Q: What does GGA-PBEsol give for the (110) surface of CoFe2Mn (No. 25) (film 10.2 angstroms in thickness)?
A: The surface formation energy is 3.02 J m⁻².

Task: estimate the DFT-LDA result for chalcopyrite ZnGeSb2 (I-42d).
Answer: volume per atom 27.6 Å³ per atom

Q: What does HISS give for the (010) surface of S3SbY (No. 11) (film 6.1 angstroms in thickness)?
A: The E_vac − E_CBM is 4.13 eV.

Task: estimate the r²SCAN+rVV10 result for Cu_Ni (site 2 of 4) in Ni7P4Sc3 (No. 12) (1-in-14 replacement).
Answer: density of states within about 0.4 eV of the Fermi energy 0.546 states/eV per atom

Task: estimate the GGA-PBEsol result for the (11-20) surface of NaF3 (R-3m) (3.7 Å film).
Answer: E_vac − E_CBM 6.14 eV

Task: estimate the DFT-LDA result for Fe7Mn (No. 65).
Answer: density of states within about 0.2 eV of the Fermi energy 0.958 states/eV per atom, spin polarisation of the electronic states near the Fermi level 44.63 % and largest local spin magnetic moment μ_spin 2.263 μ_B

Q: What does r²SCAN give for GeSn (No. 194)?
A: The heat of formation is 0.03 eV atom⁻¹.

Task: estimate the r²SCAN+D3(BJ) result for a sheet of GaCl (C2/m) (3 layers).
Answer: average nearest-neighbor distance 2.400 angstrom, thickness d from the bottommost to the topmost atom 14.41 angstrom and mean layer spacing 5.518 angstrom

Task: estimate the r²SCAN result for the (101) surface of Ag4RhSc5 (No. 123) (film 9.7 angstroms in thickness).
Answer: E_vac − E_F 3.55 eV

Q: What does PET-OMat-S (machine-learned potential) give for CaLa2Zn (No. 71) (remark: without LO-TO splitting)?
A: The maximum zone-center phonon frequency (no LO-TO splitting) is 138 1/cm.

Task: estimate the SCAN0 result for As2Cu3K3 (No. 166).
Answer: computed largest E_g near the Fermi energy 2.847 eV and computed E_gap (HOMO-LUMO) 2.847 eV

Task: estimate the HSE result for the (110) surface of Al4Ni5Sc (No. 123) (film 6.1 angstroms in thickness).
Answer: E_vac − E_F 4.41 eV